DFT (LDA) gives WMoIrCu (Pmmm) a volume of 13.9 Å³/atom.
WC predicts that KNa$_{3}$Pt$_{2}$H$_{4}$ (P-4m2) has a mean electron mass of 0.35 m_e.
PET-OMAD-S (machine-learned potential) gives SnGe5Si2 (Cmm2) a volume of 23.3 Å³/atom.
hybrid DFT (HSE06) predicts that ZrHf3C4 (Pmmm) has a density of states within about 0.2 eV of the Fermi level of 0.084 states/eV per atom.
HSE12s predicts that MoRuIrO6 (P3m1) has a density of states within about 0.2 eV of the Fermi level of 0.168 states/eV per atom, a spin polarisation near the Fermi level of 27.22 % and a largest spin moment on one atom of 1.405 μB.
LC-ωPBE gives MgZnSn$_{2}$As$_{4}$ (I-4) a volume of 25.2 Å³/atom.
HSE03+SOC predicts that RhCu$_{2}$Al$_{3}$ (P-3m1) has a density of states within about 0.2 eV of the Fermi level of 0.186 states/eV per atom.
DFT (r2SCAN) gives AgCu5 (P4/mmm) a density of states within about 0.2 eV of the Fermi level of 0.289 states/eV per atom.
DFT (PBEsol) predicts that AgCuHgSnS$_{4}$ (I-4) (+1.5% biaxial (100) strain at constant perpendicular cell length) (remark: without LO-TO splitting) has a top optical phonon of 315 cm-1.
DFT (LDA) gives InScO$_{3}$ (P6$_{3}$/mmc) (at the lattice parameters of InGaO$_{3}$) a bulk modulus of 268 GPa.
DFT (r2SCAN) gives CdAs$_{2}$ (I4$_{1}$22) a mean lattice thermal conductivity at 300 K of 3.523 W/(m K), a lattice thermal conductivity across the c axis at 300 K of 2.715 W/(m K), a lattice thermal conductivity along the c axis at 300 K of 5.137 W/(m K) and a mean lattice thermal conductivity at 300 K with a single isotope of each element of 3.548 W/(m K).
DFT (PBEsol) gives Na$_{2}$LiRhCl$_{6}$ (R3) (uniaxial strain ε = +0.8% along [0001]) a static permittivity of 5.8.
r2SCAN+rVV10 gives LaMnBiO6 (P312) (remark: not the ground state) a volume of 13.7 Å³/atom.
hybrid DFT (HSE06) predicts that ScSbNi$_{2}$O$_{6}$ (R3) (remark: not the ground state) has a volume of 10.8 Å³/atom.
SevenNet-l3i5 (machine-learned potential) predicts that YHfZr (P3m1) has a lowest optical phonon at the zone centre (negative if imaginary) of 38.86 cm⁻¹.
PET-OMat-S (machine-learned potential) predicts that RuCoNiAl$_{3}$ (P3m1) has a bulk modulus of 178 GPa.
When unstrained LaGaO3 (orthorhombic, Pnma) is measured, the static permittivity is 25 (at 1 MHz). AM05 gives rhombohedral LaGaO3 (R-3c) (+3.6% biaxial strain in the (0001) plane) a static permittivity of 42.6.
DFT (PBEsol) gives Ag$_{2}$CdGeSe$_{3}$Te (Cm) (+1.6% (010) biaxial strain) an energy relative to the unstrained cell of 3.245 meV/atom and a mean in-plane stress, positive in tension of 1.209 GPa.
vdW-DF-C09 gives NaCuHgSnSe4 (I-4) (-2.4% biaxial strain in the (110) plane) a volume of 26.9 Å³/atom.
hybrid DFT (HSE06) predicts that Ga$_{4}$PAsSb$_{2}$ (Pmm2) (uniaxial strain ε = +0.75% along [010]) has a lattice constant a of 4.140 Å, a lattice constant b of 8.346 Å, a lattice constant c of 5.840 Å, a density of 5.170 g/cm³, a mean distance to the nearest neighbour of 2.490 Å and a shortest distance from As to its first shell of neighbours of 2.493 Å.
DFT (r2SCAN) predicts that Ta$_{2}$Ag (I4/mmm) has an energy of formation of 0.18 eV/atom.
DFT (r2SCAN) predicts that Cd$_{2}$HgSe$_{3}$ (Cm) has a lattice constant a of 7.534 Å, a lattice constant b of 4.354 Å, a lattice constant c of 10.64 Å, a density of 6.304 g/cm³, a mean distance to the nearest neighbour of 2.660 Å and a mean distance from Hg to its 4 nearest neighbours of 2.673 Å.
Stillinger-Weber (force field) gives ordered ZnSe$_{0.5}$Te$_{0.5}$ (P3m1) (pressure: 0.5 GPa) a volume of 25.4 Å³/atom.
DFT (PBEsol) predicts that Mo2WB6 (R-3m) has a lowest optical phonon at the zone centre (negative if imaginary) of 113.0 cm⁻¹.